Simulation summary

Interstitial Ni in rutile stannic oxide (charge state +2, 2 unpaired electrons, free-carrier scattering neglected, defect concentration 1 × 10²⁰ cm⁻³, directionally averaged) was studied in HSE06 (partly with r²SCAN force constants) + T-matrix and Boltzmann transport (remark: the same calculation in r2SCAN missed its lab check on dopants that give free carriers; the defect's scattering is probably a little low; leaves out scattering by the defect's spin or reorientation), where its lattice thermal conductivity (T = 300 K, boundary mean free path Λ$_{b}$ = 20 nm) equals 9.65 W m⁻¹ K⁻¹, its lattice thermal conductivity (T = 300 K, boundary mean free path Λ$_{b}$ = 100 nm) equals 16.5 W m⁻¹ K⁻¹ and its lattice thermal conductivity (T = 300 K, boundary mean free path Λ$_{b}$ = 1000 nm) equals 25.4 W m⁻¹ K⁻¹.
Within PBEsol (partly with r²SCAN force constants) + T-matrix and Boltzmann transport, a Bi substitutional on Ga in α-gallium(III) nitride (defects of charge +2, no scattering by free electrons or holes, mean over crystal directions) (remark: the same calculation in r2SCAN missed its lab check on dopants that give free carriers; the defect's scattering is probably a little low; from a small supercell, whose images affect the defect strongly) is found to have a κ$_{ph}$ (T = 300 K, n$_{def}$ = 1 × 10¹⁷ cm⁻³) of 224 W m⁻¹ K⁻¹, a lattice thermal conductivity (LTC) with 1 × 10^18 defects/cm^3 at T = 300 K of 216 W m⁻¹ K⁻¹, a κ$_{ph}$ (T = 300 K, n$_{def}$ = 1 × 10¹⁹ cm⁻³) of 176 W m⁻¹ K⁻¹, a 300 K lattice thermal conductivity at a defect density of 1E20 cm-3 of 86.8 W m⁻¹ K⁻¹ and a κ$_{L}$ at 300 K with 1 × 10²¹ defects/cm³ of 27.5 W m⁻¹ K⁻¹.
Within PBEsol (partly with r²SCAN force constants) + T-matrix and Boltzmann transport, a vacancy on O's site in rutile GeO2 [P42/mnm] (neutral, averaged over directions) (remark: the same calculation in r2SCAN missed its lab check; a lower structure may have been missed; this charge state may not be the stable one) is found to have a κ$_{ph}$ (T = 300 K, n$_{def}$ = 1 × 10¹⁷ cm⁻³) of 44.9 W m⁻¹ K⁻¹, a lattice thermal conductivity (LTC) with 1 × 10^18 defects/cm^3 at T = 300 K of 44.6 W m⁻¹ K⁻¹, a κ$_{ph}$ (T = 300 K, n$_{def}$ = 1 × 10¹⁹ cm⁻³) of 42.1 W m⁻¹ K⁻¹, a 300 K lattice thermal conductivity at a defect density of 1E20 cm-3 of 30.6 W m⁻¹ K⁻¹ and a κ$_{L}$ at 300 K with 1 × 10²¹ defects/cm³ of 13.6 W m⁻¹ K⁻¹.
Within HSE06 (partly with r²SCAN force constants) + T-matrix and Boltzmann transport, interstitial Zn in monoclinic gallia (defects of charge +2, no scattering by free electrons or holes, mean over crystal directions) (remark: the same calculation in r2SCAN missed its lab check on dopants that give free carriers; the defect's scattering is probably a little low) is found to have a κ$_{ph}$ (T = 300 K, n$_{def}$ = 1 × 10¹⁷ cm⁻³) of 16.2 W m⁻¹ K⁻¹, a lattice thermal conductivity (LTC) with 1 × 10^18 defects/cm^3 at T = 300 K of 16.2 W m⁻¹ K⁻¹, a κ$_{ph}$ (T = 300 K, n$_{def}$ = 1 × 10¹⁹ cm⁻³) of 15.5 W m⁻¹ K⁻¹, a 300 K lattice thermal conductivity at a defect density of 1E20 cm-3 of 11.8 W m⁻¹ K⁻¹ and a κ$_{L}$ at 300 K with 1 × 10²¹ defects/cm³ of 6.08 W m⁻¹ K⁻¹.
A W substitutional on Ge in zinc-blende Ge$_{0.5}$Si$_{0.5}$ (ordered model, q = -2, without phonon-carrier scattering) was studied in PBEsol (partly with r²SCAN force constants) + T-matrix and Boltzmann transport (remark: the same calculation in r2SCAN missed its lab check on dopants that give free carriers; from a small supercell, whose images affect the defect strongly; the real, disordered material conducts heat much less well), where its κ$_{ph}$ (T = 300 K, n$_{def}$ = 1 × 10¹⁷ cm⁻³) equals 108 W m⁻¹ K⁻¹, its lattice thermal conductivity (LTC) with 1 × 10^18 defects/cm^3 at T = 300 K equals 102 W m⁻¹ K⁻¹, its κ$_{ph}$ (T = 300 K, n$_{def}$ = 1 × 10¹⁹ cm⁻³) equals 76.4 W m⁻¹ K⁻¹, its 300 K lattice thermal conductivity at a defect density of 1E20 cm-3 equals 38.0 W m⁻¹ K⁻¹ and its κ$_{L}$ at 300 K with 1 × 10²¹ defects/cm³ equals 13.4 W m⁻¹ K⁻¹.
A La substitutional on B in cubic boron phosphide (q = +1, spin 1/2, with off-center relaxation of La, defects at 1×10²⁶ m⁻³, phonon-electron scattering omitted) was studied in PBEsol (partly with r²SCAN force constants) + T-matrix and Boltzmann transport (remark: the same calculation in r2SCAN missed its lab check on dopants that give free carriers; leaves out scattering by the defect's spin or reorientation; rough, as its electronic state depends on the k-points; sensitive to a small gap between the defect's levels), where its lattice thermal conductivity (T = 300 K, boundary mean free path Λ$_{b}$ = 20 nm) equals 23.1 W m⁻¹ K⁻¹, its lattice thermal conductivity (T = 300 K, boundary mean free path Λ$_{b}$ = 100 nm) equals 44.5 W m⁻¹ K⁻¹ and its lattice thermal conductivity (T = 300 K, boundary mean free path Λ$_{b}$ = 1000 nm) equals 62.3 W m⁻¹ K⁻¹.
A vacancy on Sb's site in zinc-blende GaSb [F-43m] (charge +1, no free-carrier scattering, 1e20 defects/cm³) was studied in PBEsol (partly with r²SCAN force constants) + T-matrix and Boltzmann transport (remark: the same calculation in r2SCAN missed its lab check on dopants that give free carriers; the defect's scattering is probably a little low; from a small supercell, whose images affect the defect strongly; the host's gap nearly or wholly closes in this functional; a lower structure may have been missed; this charge state may not be the stable one), where its lattice thermal conductivity (T = 300 K, boundary mean free path Λ$_{b}$ = 20 nm) equals 2.37 W m⁻¹ K⁻¹, its lattice thermal conductivity (T = 300 K, boundary mean free path Λ$_{b}$ = 100 nm) equals 3.55 W m⁻¹ K⁻¹ and its lattice thermal conductivity (T = 300 K, boundary mean free path Λ$_{b}$ = 1000 nm) equals 5.20 W m⁻¹ K⁻¹.
Within r²SCAN + T-matrix and Boltzmann transport, a Bi substitutional on Si in beta-silicon nitride (Bi relaxed into a vacancy–Bi_i-like complex with q = -1, phonon–electron scattering omitted, directional avg.) (remark: this method missed its lab check on dopants that give free carriers; the defect's scattering is probably a little low; rough, as it's largely extrapolated to long waves; this method makes the pure crystal's conductivity far too high) is found to have a κ$_{L}$ at 300 K with 1 × 10²¹ defects/cm³ of 13.9 W m⁻¹ K⁻¹.
Within r²SCAN + T-matrix and Boltzmann transport, interstitial Co in diamond-cubic germanium [Fd$\bar{3}$m, no. 227] (q = +1, 2 unpaired spins, without phonon-carrier scattering) (remark: this method missed its lab check on dopants that give free carriers; leaves out scattering by the defect's spin or reorientation) is found to have a κ$_{ph}$ (T = 300 K, n$_{def}$ = 1 × 10¹⁷ cm⁻³) of 60.4 W m⁻¹ K⁻¹, a lattice thermal conductivity (LTC) with 1 × 10^18 defects/cm^3 at T = 300 K of 60.1 W m⁻¹ K⁻¹, a κ$_{ph}$ (T = 300 K, n$_{def}$ = 1 × 10¹⁹ cm⁻³) of 58.1 W m⁻¹ K⁻¹, a 300 K lattice thermal conductivity at a defect density of 1E20 cm-3 of 46.6 W m⁻¹ K⁻¹ and a κ$_{L}$ at 300 K with 1 × 10²¹ defects/cm³ of 25.1 W m⁻¹ K⁻¹.
Within r²SCAN + T-matrix and Boltzmann transport, interstitial Cr in beta-silicon carbide (q = +1, 5 unpaired spins, without phonon-carrier scattering) (remark: this method missed its lab check on dopants that give free carriers; the defect's scattering is probably a little low; leaves out scattering by the defect's spin or reorientation; may not be converged in the phonon mesh; rough, as it's largely extrapolated to long waves) is found to have a κ$_{L}$ at 300 K with 1 × 10²¹ defects/cm³ of 91.4 W m⁻¹ K⁻¹.
Interstitial Fe in boron nitride (BN) [F$\bar{4}$3m, no. 216] (q = -1, 1 unpaired spin, defect density 1e20 cm⁻³, without phonon-carrier scattering) was studied in PBEsol (partly with r²SCAN force constants) + T-matrix and Boltzmann transport (remark: the same calculation in r2SCAN missed its lab check on dopants that give free carriers; the defect's scattering is probably a little low; leaves out scattering by the defect's spin or reorientation; may not be converged in the phonon mesh; from a small supercell, whose images affect the defect strongly; sensitive to a small gap between the defect's levels), where its phonon thermal conductivity at 300 K including only the defect's force-constant perturbation and not its mass equals 255 W m⁻¹ K⁻¹.
A H substitutional on O in m-zirconium oxide (threefold-coordinated O site, -1 charge state, free-carrier scattering neglected, defect concentration 1×10²⁰ cm⁻³, directionally averaged) was studied in HSE06 (partly with r²SCAN force constants) + T-matrix and Boltzmann transport (remark: the same calculation in r2SCAN missed its lab check on dopants that give free carriers; the defect's scattering is probably a little low; the change in the bonds probably reaches beyond the atoms calculated; the host's anharmonic force constants fit less well than usual), where its lattice thermal conductivity (T = 300 K, boundary mean free path Λ$_{b}$ = 20 nm) equals 4.58 W m⁻¹ K⁻¹, its lattice thermal conductivity (T = 300 K, boundary mean free path Λ$_{b}$ = 100 nm) equals 6.48 W m⁻¹ K⁻¹ and its lattice thermal conductivity (T = 300 K, boundary mean free path Λ$_{b}$ = 1000 nm) equals 8.40 W m⁻¹ K⁻¹.
Within r²SCAN + T-matrix and Boltzmann transport, interstitial C in monoclinic hafnium dioxide (direction-averaged, at a neutral defect density of 1e20 cm^-3) (remark: this method missed its lab check; the host's anharmonic force constants fit less well than usual; its structure depends on the supercell's size) is found to have a phonon thermal conductivity at 300 K including only the defect's force-constant perturbation and not its mass of 11.4 W m⁻¹ K⁻¹.
Within HSE06 (partly with r²SCAN force constants) + T-matrix and Boltzmann transport, a Pd substitutional on Mg in periclase (magnesia) (+2 charge state, 1 × 10²⁰ defects per cm³, excluding phonon scattering by free carriers) (remark: the same calculation in r2SCAN missed its lab check on dopants that give free carriers) is found to have a κ$_{lat}$ at 300 K with the defects modeled as pure mass disorder of 44.8 W m⁻¹ K⁻¹.
Within HSE06 (partly with r²SCAN force constants) + T-matrix and Boltzmann transport, a C substitutional on Zn in cubic zinc(II) selenide (charge-neutral) (remark: the same calculation in r2SCAN missed its lab check; from a small supercell, whose images affect the defect strongly) is found to have a κ$_{ph}$ (T = 300 K, n$_{def}$ = 1 × 10¹⁷ cm⁻³) of 17.5 W m⁻¹ K⁻¹, a lattice thermal conductivity (LTC) with 1 × 10^18 defects/cm^3 at T = 300 K of 17.1 W m⁻¹ K⁻¹, a κ$_{ph}$ (T = 300 K, n$_{def}$ = 1 × 10¹⁹ cm⁻³) of 14.6 W m⁻¹ K⁻¹, a 300 K lattice thermal conductivity at a defect density of 1E20 cm-3 of 8.60 W m⁻¹ K⁻¹ and a κ$_{L}$ at 300 K with 1 × 10²¹ defects/cm³ of 3.14 W m⁻¹ K⁻¹.
A Ni substitutional on In in bixbyite indium sesquioxide (S$_{6}$ In site, charge state -1, 2 unpaired electrons, phonon scattering by free carriers neglected, 1e20 cm⁻³ defects) was studied in PBEsol (partly with r²SCAN force constants) + T-matrix and Boltzmann transport (remark: the same calculation in r2SCAN missed its lab check on dopants that give free carriers; leaves out scattering by the defect's spin or reorientation), where its κ$_{lat}$ at 300 K with the defects modeled as pure mass disorder equals 12.5 W m⁻¹ K⁻¹.